Computed values

When gaseous LaH(vinyl)2 (name: hydridodivinyllanthanum) is calculated with ωB97M-V without VV10//ωB97X-D3(BJ) (remark: not checked against measurements), the mean static electronic polarizability volume α′ is 15.0 Å^3.
When gaseous OsF4 (name: osmium tetrafluoride) is calculated with ωB97M-V without VV10//ωB97X-D3(BJ) (remark: not checked against measurements; a ground state's spin is unsure), the mean static electronic polarizability volume α′ is 6.02 Å^3.
When gaseous Y(OH) (name: hydroxoyttrium) is calculated with ωB97M-V without VV10//ωB97X-D3(BJ) (remark: not checked against measurements), the mean static electronic polarizability volume α′ is 19.7 Å^3.
We ran ωB97M-V without VV10//ωB97X-D3(BJ) on gaseous Rh(OMe)2 (name: dimethoxorhodium) (remark: not checked against measurements) and found that its mean static electronic polarizability volume α′ is 10.3 Å^3.
When gaseous InMe(SiMe3) (name: methyl(trimethylsilyl)indium) is calculated with ωB97M-V without VV10//ωB97X-D3(BJ) (remark: not checked against measurements), the mean static electronic polarizability volume α′ is 20.2 Å^3.
We ran ωB97M-V without VV10//ωB97X-D3(BJ) on gaseous SnMe3F (name: fluorotrimethyltin) (remark: not checked against measurements) and found that its mean static electronic polarizability volume α′ is 11.5 Å^3.
We ran ωB97M-V without VV10//ωB97X-D3(BJ) on gaseous SiCl2(NH2) (name: amidodichlorosilicon) (remark: not checked against measurements) and found that its mean static electronic polarizability volume α′ is 9.92 Å^3.
We ran ωB97M-V without VV10//ωB97X-D3(BJ) on gaseous ZnF(OH) (name: fluoro(hydroxo)zinc) (remark: not checked against measurements) and found that its mean static electronic polarizability volume α′ is 3.93 Å^3.
When gaseous TiF3 (name: titanium trifluoride) is calculated with ωB97M-V without VV10//ωB97X-D3(BJ) (remark: not checked against measurements), the mean static electronic polarizability volume α′ is 4.68 Å^3.
We ran ωB97M-V without VV10//ωB97X-D3(BJ) on gaseous Rh(CO)3 (name: tricarbonylrhodium) (remark: not checked against measurements) and found that its mean static electronic polarizability volume α′ is 12.6 Å^3.
When gaseous Zn(NHtBu) (name: (tert-butylamido)zinc) is calculated with ωB97M-V without VV10//ωB97X-D3(BJ) (remark: not checked against measurements), the mean static electronic polarizability volume α′ is 14.6 Å^3.
When gaseous RhCp(CO)(N2) (name: carbonyl(cyclopentadienyl)(dinitrogen)rhodium) is calculated with ωB97M-V without VV10//ωB97X-D3(BJ) (remark: not checked against measurements), the mean static electronic polarizability volume α′ is 17.6 Å^3.
We ran ωB97M-V without VV10//ωB97X-D3(BJ) on gaseous W(NtBu)(NMe2) (name: (tert-butylimido)(dimethylamido)tungsten) (remark: not checked against measurements; a ground state's spin is unsure) and found that its mean static electronic polarizability volume α′ is 22.0 Å^3.
When gaseous Si(NHtBu) (name: (tert-butylamido)silicon) is calculated with ωB97M-V without VV10//ωB97X-D3(BJ) (remark: not checked against measurements), the mean static electronic polarizability volume α′ is 14.5 Å^3.
We ran ωB97M-V without VV10//ωB97X-D3(BJ) on gaseous Ti(GeH3)Cl3 (name: trichloro(germyl)titanium) (remark: not checked against measurements) and found that its mean static electronic polarizability volume α′ is 17.3 Å^3.
We ran ωB97M-V without VV10//ωB97X-D3(BJ) on gaseous As(OH) (name: hydroxoarsenic) (remark: not checked against measurements) and found that its mean static electronic polarizability volume α′ is 5.49 Å^3.